DFT results

Formula	Space group	Functional	Theoretical largest gap near EF [eV]	Theoretical HOMO-LUMO energy gap ΔEHL [eV]
trigonal Ge2SeTe	P3m1	DFT (LDA)	0.320	0.320